Calculated properties

vacant N site near the boundary between Al$_{2}$O$_{3}$ and GaN(0001), 6.1 Å inside GaN from its N-polar (000$\bar{1}$) interface with Al$_{2}$O$_{3}$ (interface 2), bonded to 4 Ga by HSE06 (remark: one site in one model; a metastable level; this method missed its lab check) -> (+2/+1) charge transition level above the VBM of GaN 0.54 eV, energy from the +2/+1 defect transition level up to the GaN CBM 2.67 eV, (+2/+1) charge transition level above the a-Al$_{2}$O$_{3}$ VBM 2.03 eV, separation between the amorphous Al$_{2}$O$_{3}$ conduction-band edge and the +2/+1 trap level, E$_{C}$ − E$_{t}$ 3.40 eV
H_i near the interface of Al$_{0.25}$Ga$_{0.75}$N grown pseudomorphically on GaN(0001), 0.1 Å into the Al0.25Ga0.75N from interface 2, the N face, (000-1), of GaN against Al0.25Ga0.75N, bonded to 1 Ga + 1 N at charge +1, bonded to 1 Al + 2 Ga at charge -1 by HISS (remark: one site in one model; a metastable level in HSE06; the same calculation in HSE06 missed its lab check) -> (0/-1) charge transition level above the VBM of GaN 2.26 eV
H interstitial near Si$_{3}$N$_{4}$ on both polar faces of GaN, Si$_{3}$N$_{4}$ side of interface 2 between N-polar GaN(000$\bar{1}$) and amorphous Si$_{3}$N$_{4}$, depth 2.5 Å, coordinated by 1 N in the +1 charge state and 1 Si in the -1 state by r²SCAN (remark: one site in one model; one charge is only metastable; the H stays a proton, with its electrons on the stack's own atoms; the same calculation in HSE06 missed its lab check) -> (+1/0) charge transition level above the VBM of GaN 3.46 eV
Ga dangling bond (backed by three N) with added OH near the interface of SiO2 on the polar faces of GaN, 0.7 Å inside GaN from interface 1, SiO$_{2}$/GaN on the (0001) Ga face by TASK (remark: one site in one model; a metastable level in HSE06; a lower structure may be missing; the defect moves or rebonds away from this site; the same calculation in HSE06 missed its lab check) -> (+2/+1) charge transition level above the VBM of GaN 2.03 eV